LDA gives trigonal CsNaSeF₆ in P312 (ε_biax = +1% in the (0001) plane) a V/N of 19.1 Å³/atom. HSE06 gives rhombohedral HfSH₂ in R3m a V/N of 10.8 Å³/atom. r²SCAN predicts that orthorhombic La₃TaO₇ in C222₁ has a V/N of 15.2 Å³/atom. HSEsol gives cubic PtAg₃ in Pm-3m ([111] axis strained uniaxially by +2%) a V/N of 16.3 Å³/atom. PBEsol gives hexagonal SrCuP in P-6m2 a V/N of 20.2 Å³/atom. PBEsol predicts that hexagonal TaW₂MoP₄ in P-6m2 has a V/N of 14.5 Å³/atom. HSE06 gives rhombohedral CdPbF₆ in R-3 (remark: doubtful: it relaxed to a cell whose proportions differ from the given one's by over 8%) a V/N of 17.6 Å³/atom. HSE06+D3 predicts that tetragonal GaAsSe₄ in P-42c has a V/N of 29.5 Å³/atom.